DFT results

| Formula | Space group | Theory | Remark | Energy of mixing from CaO and MgO in the Fm-3m structure [meV/atom] |
|---|---|---|---|---|
| Mg₃CaO₄ | Pm3̄m, cubic | LDA | doubtful: it includes the strain energy of another functional's geometry | 138.9 |
| CaMgO₂ (calcium magnesium oxide) | P4/mmm, tetragonal | PET-OMAD-S (machine-learned potential) | - | 142.9 |